Within rev-vdW-DF2, Fe on W's site in free-standing monolayer 2H-WSe2 is found to have a thermodynamically stable charge state with the Fermi level at mid-gap of 0.00 e.
Within r²SCAN+rVV10, the reaction H(g) → H(surface) on wurtzite ZnO(10-10) slab with 11.9 hydrogen atoms adsorbed per square nanometer of its initially bare face (1.34 nm² supercell) (remark: not checked against measurements) is found to have a coverage-averaged reaction energy, 0 → this coverage of -2.62 eV.
Within r2SCAN meta-GGA, diffusion of the interstitial N along the Σ3 (112)[1-10] symmetric tilt grain boundary in CsCl-type IrAl (remark: not checked against measurements) is found to have a migration barrier along [1-10] of 1.38 eV, a migration barrier along [11-1] of 2.02 eV, a minimum migration barrier over directions, relative to the bulk value of 0.90 eV and a migration barrier in the easiest direction minus the bulk's, plus the segregation energy of -1.27 eV.
Within r2SCAN meta-GGA, substitutional As paired with substitutional As in diamond cubic Si in Fd-3m (lowest-energy configuration for each charge state) (remark: the pair may not be bound) is found to have a (+/2+) level relative to the valence band maximum of 0.23 eV, a dε(+2/+1)/dP, referenced to the VBM of 2 meV/GPa and a pressure dependence of the (+2/+1) level depth below E<sub>C</sub>, d(E<sub>C</sub> − E<sub>T</sub>)/dP of -20 meV/GPa.
the clean W-terminated WC(0001) surface with an adsorbed Au_6 cluster (not reacted with the substrate) was studied in r²SCAN+rVV10 (remark: this method missed its lab check; a larger cell may hold a lower, longer shape), where its energy of the heaped or upright form less the flat-lying form equals 0.68 eV.
Within ωB97M-V//PBE0-D3(BJ), the gas-phase reaction CH2C(NH2)NH2 → CH2CNH2 + NH2 (remark: not checked against measurements) is found to have a 298 K enthalpy of reaction of 427.0 kJ mol⁻¹.
An ordered substitutional alloy with Cd occupying 1/8 of the Al sites in AlN in P6<sub>3</sub>mc (wurtzite-type, uncharged Al<sub>7</sub>CdN<sub>8</sub> cell in space group P3m1, [0001] tensile loading with all other stresses relaxed to zero) was studied in r2SCAN meta-GGA, where its transverse strain perpendicular to the loading direction and to [2-1-10] at 13.8% tensile strain equals -1.9 %.
Within harmonic transition-state theory on optB88-vdW//rev-vdW-DF2, the surface reaction TiHF<sub>3</sub>(ads) + H(ads) → TiF<sub>3</sub>(ads) + H<sub>2</sub>(ads) on γ-TiAl(110), Al-terminated (remark: the same calculation in rev-vdW-DF2 missed its lab check on barriers; the saddle is only one stage's, and another may be higher; DFT didn't follow the whole path) is found to have a log10(k<sub>f</sub>/s⁻¹) at 200 °C, per site at unit coverages of -0.7, a log10(k<sub>f</sub>/s⁻¹) at 300 °C, per site at unit coverages of 1.8, a log10(k<sub>f</sub>/s⁻¹) at 400 °C, per site at unit coverages of 3.6 and a log10 of the reverse rate coefficient in s⁻¹ per surface site at 300 °C, for unit coverages of the reacting species of 8.2.